Calculated properties

r²SCAN run on ordered LaTa0.5Nb0.5O4 (C2, no. 5), neutral Ta self-interstitial (Ta_i), 24-atom cell finished: M_tot per cell = 1 Bohr magnetons, maximum site-projected spin moment = 0.259 Bohr magnetons
HSE run on NiO (R-3m, no. 166), As substitutional on O (As_O), 1 in 14 (remark: doubtful) finished: M_tot per cell = 0.000 Bohr magnetons, maximum site-projected spin moment = 1.650 Bohr magnetons
AM05 run on NbInO4 (P2/c, no. 13), Sr substitutional on Nb (Sr_Nb), 1 in 4 finished: M_tot per cell = 3 Bohr magnetons, maximum site-projected spin moment = 0.536 Bohr magnetons
MVS run on VNCl4 (P-1, no. 2), neutral N self-interstitial (N_i), 36-atom cell finished: M_tot per cell = 2.946 Bohr magnetons, maximum site-projected spin moment = 1.717 Bohr magnetons
GGA-PBEsol run on CrCuSr2O3S (P4/nmm, no. 129), Ni substitutional on Cu (Ni_Cu), 25% Ni finished: M_tot per cell = 11 Bohr magnetons, maximum site-projected spin moment = 2.248 Bohr magnetons
LDA run on Ge2SnF8 (C2/m, no. 12), S substitutional on F (S_F) (site 3 of 3), 1 in 24 finished: M_tot per cell = 1 Bohr magnetons, maximum site-projected spin moment = 0.356 Bohr magnetons
GGA-PBEsol run on SnCd2O4 (Pbam, no. 55), Ag substitutional on Cd (Ag_Cd), 1 in 8 finished: M_tot per cell = 0.988 Bohr magnetons, maximum site-projected spin moment = 0.377 Bohr magnetons
r²SCAN run on Y2MnNi3Ga4 (P-4m2), neutral Ga vacancy (site 2 of 3), 30-atom cell (remark: doubtful) finished: M_tot per cell = 10.53 Bohr magnetons
DD-r2SCANH run on In3Al5PAs7 (Pm), neutral In vacancy (site 2 of 3), 32-atom cell (remark: doubtful) finished: M_tot per cell = 0.500 Bohr magnetons, maximum site-projected spin moment = 0.125 Bohr magnetons
r2SCAN+rVV10 run on MnSr2Ge2O7 melilite, N substitutional on O (N_O) (site 2 of 3), 1 in 28 finished: M_tot per cell = 19 Bohr magnetons, maximum site-projected spin moment = 4.165 Bohr magnetons
r2SCAN+D3(BJ) run on LiRbTe (P4/nmm, no. 129), neutral H interstitial defect (H_i), 48-atom cell finished: M_tot per cell = 1 Bohr magnetons, maximum site-projected spin moment = 0.600 Bohr magnetons
GGA-PBEsol run on Cd4CsP3 (P4/mmm, no. 123), Sn substitutional on P (Sn_P) (4-fold site), 1 in 12 (remark: doubtful) finished: M_tot per cell = 0.333 Bohr magnetons, maximum site-projected spin moment = 0.063 Bohr magnetons